At the DFT-r2SCAN level, FeSbO₄ (space group I4₁md, #109) (+1.2% (001) biaxial strain) shows a net spin moment of 0.00 μ_B/atom.

At the DFT (LDA) level, Fe₄Ni₅ (space group I4/mmm, #139) shows a net spin moment of 1.54 μ_B/atom.

At the DFT (LDA) level, CrN (space group I4/mmm) shows a net spin moment of 0.00 μ_B/atom.

According to TASK, Cd₃MnS₃Se (space group Amm2, #38) (+1% (001) biaxial strain) has a net spin moment of 0.62 μ_B/atom.

At the AM05+U level, Sr₃NiO₄ (space group Pm3̄m, #221) (at the lattice parameters of Sr₃PbO₄) shows a net spin moment of 0.25 μ_B/atom.

At the vdW-DF-cx level, Mn₄Fe₂AlGa (space group Pmmm, #47) shows a net spin moment of 1.36 μ_B/atom.

At the DFT-PBEsol level, Zr₂FeIr₂CoAl₂ (space group P4̄m2, #115) (+1.5% axial strain along [001] at fixed cross-section) shows a net spin moment of 0.09 μ_B/atom.

At the DFT-PBEsol level, CoCu₈ (space group I4/mmm, #139) shows a net spin moment of 0.11 μ_B/atom.

At the DFT-PBEsol level, KNaPuCl₆ (space group Cm, #8) shows a net spin moment of 0.44 μ_B/atom.

At the DFT-PBEsol level, SnCu₃O₄ (space group Pc, #7) shows a net spin moment of 0.13 μ_B/atom.

At the DFT-r2SCAN level, Pd₂Mn (space group Pnma, #62) (remark: not the ground state) shows a net spin moment of 1.55 μ_B/atom.

According to DFT-r2SCAN, Mg₂MnCdSeTe₃ (space group Pm, #6) (remark: not the ground state) has a net spin moment of 0.62 μ_B/atom.

According to DFT-r2SCAN, Co₈Sn (space group I4/mmm, #139) (magnetic ordering: ferromagnetic) has a net spin moment of 1.55 μ_B/atom.

At the DFT-PBEsol level, CaLa₂CoO₆ (space group R3̄, #148) shows a net spin moment of 0.10 μ_B/atom.

According to DFT-PBEsol, TiFeNi₂ (space group I4/mmm, #139) has a net spin moment of 0.56 μ_B/atom.

At the DFT-HSE06 level, CoHgF₂ (space group R3̄m, #166) (magnetic configuration: parallel) shows a net spin moment of 0.72 μ_B/atom.

At the DFT-HSE06 level, ordered Mg₀.₂₅Zn₀.₇₅Co (space group P4/mmm, #123) shows a net spin moment of 0.88 μ_B/atom.

At the DFT-r2SCAN level, Co₃Pd₅ (space group P2/m, #10) (remark: not the ground state) shows a net spin moment of 0.00 μ_B/atom.

At the DFT-PBEsol level, Fe14AlSn (space group Cmmm) (+1% biaxial strain in the (010) plane) shows a net spin moment of 1.89 μ_B/atom.

According to rev-vdW-DF2, MnTe₂ (space group Fd3̄m, #227) has a net spin moment of 0.95 μ_B/atom.

According to AM05, VMn2Ge (space group P4/mmm) (-2.4% biaxial strain in the (100) plane) has a net spin moment of 0.21 μ_B/atom.

According to DFT-PBEsol, VMnCo₄Ga₂ (space group R3̄m, #166) (ordered, space group R3̄m, 50% unlike pairs) has a net spin moment of 0.74 μ_B/atom.

According to DFT-PBEsol, TaMoCo₄Al₂ (space group P4/mmm, #123) (-0.75% (001) biaxial strain) has a net spin moment of 0.54 μ_B/atom.

According to DFT-PBEsol, Fe₅Sn (space group Cmmm, #65) (at the lattice parameters of Fe₅Ge) (remark: doubtful: it relaxed to a cell whose proportions differ from the given one's by over 8%) has a net spin moment of 1.45 μ_B/atom.

At the DFT-HSE06 level, TiFe2CoNi (space group P4mm) (on the lattice of MnFe2CoNi) shows a net spin moment of 1.78 μ_B/atom.

At the DFT-r2SCAN level, IrCo4Ni2 (space group R3m) (-3% biaxial strain in the (0001) plane, other dimensions held) shows a net spin moment of 1.28 μ_B/atom.

According to DFT-HSE06, Fe₅Co₆In (space group Immm, #71) ((001) biaxial strain, ε_∥ = +1.6%, ε_⊥ = 0) has a net spin moment of 2.08 μ_B/atom.

At the BEEF-vdW level, MnI₃ (space group P6₃/mcm, #193) (magnetic configuration: parallel) shows a net spin moment of 1.00 μ_B/atom.

According to WC, Mn₂Co₄SiGe (space group P4/mmm, #123) (+2% (001) biaxial strain) has a net spin moment of 1.25 μ_B/atom.

According to DFT-r2SCAN, FeNiPt₆ (space group I4/mmm, #139) has a net spin moment of 0.81 μ_B/atom.

According to rev-vdW-DF2, Cu2NCl (space group P-6m2) has a net spin moment of 0.19 μ_B/atom.

According to PBEsol+SOC, Sc₂Fe₂Zn (space group Immm, #71) has a net spin moment of 0.37 μ_B/atom.